[DFT (r2SCAN)] Co substituting for Si at the Σ3 (112)[11̄0] symmetric tilt boundary in fluorite CoSi₂, substituting on the most open Si site, one antisite atom per 1.04 nm² (remark: not checked against measurements; the antisite atom relaxes over 1 Å off that site): E_seg relative to a substitutional site in bulk CoSi₂ (negative if bound) = 0.25 eV